1. Br6InNa3Rb2 (space group C2/m, no. 12): r²SCAN+rVV10 mean Rb Bader volume 28.0 Å^3, mean Na Bader volume 9.9 Å^3, mean In Bader volume 32.3 Å^3, mean Br Bader volume 43.3 Å^3
2. Ba2O9Ti5 (space group Pmm2, no. 25): r²SCAN+U mean Ba Bader volume 20.8 Å^3, mean Ti Bader volume 9.3 Å^3, mean O Bader volume 12.3 Å^3
3. CrCuSe4Sn (space group Imma, no. 74): r2SCAN mean Cu Bader volume 15.8 Å^3, mean Cr Bader volume 10.9 Å^3, mean Sn Bader volume 16.7 Å^3, mean Se Bader volume 27.8 Å^3
4. B4BaO12Ti3 (space group C2, no. 5): r²SCAN+U mean Ba Bader volume 21.3 Å^3, mean Ti Bader volume 7.9 Å^3, mean B Bader volume 1.5 Å^3, mean O Bader volume 13.8 Å^3
5. Po3Tl8 (space group C2/m, no. 12): r²SCAN+rVV10 mean Tl Bader volume 29.9 Å^3, mean Po Bader volume 38.8 Å^3
6. Ba3CuFe2O9 (space group C2/m, no. 12): r²SCAN+U mean Ba Bader volume 20.2 Å^3, mean Cu Bader volume 8.6 Å^3, mean Fe Bader volume 6.9 Å^3, mean O Bader volume 11.8 Å^3
7. Nb3Ta4W (space group Pmna, no. 53): r2SCAN mean Ta Bader volume 17.8 Å^3, mean Nb Bader volume 16.5 Å^3, mean W Bader volume 20.8 Å^3
8. AuInLaMg2 (space group I4mm, no. 107): r2SCAN mean La Bader volume 25.6 Å^3, mean Mg Bader volume 8.1 Å^3, mean Au Bader volume 41.4 Å^3, mean In Bader volume 41.5 Å^3
9. Ni2Se3Zn (space group P-3m1, no. 164): r2SCAN mean Zn Bader volume 15.5 Å^3, mean Ni Bader volume 11.8 Å^3, mean Se Bader volume 21.9 Å^3
10. As2Cu2La (space group P4/nmm, no. 129): r2SCAN mean La Bader volume 21.5 Å^3, mean Cu Bader volume 13.7 Å^3, mean As Bader volume 21.8 Å^3
11. Cu3Pd5 (space group Fmmm, no. 69): r2SCAN mean Pd Bader volume 15.2 Å^3, mean Cu Bader volume 11.3 Å^3
12. B4Cr3O12Pb (space group R32, no. 155): r²SCAN+U mean Pb Bader volume 17.5 Å^3, mean Cr Bader volume 7.6 Å^3, mean B Bader volume 1.5 Å^3, mean O Bader volume 12.6 Å^3